DFT results

| Formula | Space group | Case | Theory | Third-order force as a percentage of the second-order force for classical thermal displacements | Four-phonon scattering as a percentage of all scattering of heat-carrying phonons | Tunnelling contribution as a percentage of thermal conductivity |
|---|---|---|---|---|---|---|
| Ho2CuB4O10 | P21/c | at 300 K | r2SCAN | 11 | 5 | 7 |
| clinopyroxene CaZnGe2O6 | C2/c | at 300 K | r2SCAN | 16 | 8 | 13 |
| CuBa2F6 | Cmce, no. 64 | absolute temperature 300 K | r2SCAN | 23 | 22 | 37 |
| MnZnMgO4 | Imma, no. 74 | absolute temperature 600 K | r²SCAN+U | 22 | 9 | 7 |
| TaHfInO6 | P-31c, no. 163 | absolute temperature 300 K | r2SCAN | 14 | 5 | 5 |
| MoTbB4 | Pbam, no. 55 | absolute temperature 600 K | r2SCAN | 16 | 3 | 3 |
| scandium oxyiodide | C2/m, no. 12 | absolute temperature 300 K | r²SCAN+rVV10 | 15 | 13 | 5 |
| Fe3B7O14 | Cc, no. 9 | absolute temperature 300 K | r²SCAN+U | 11 | 3 | 5 |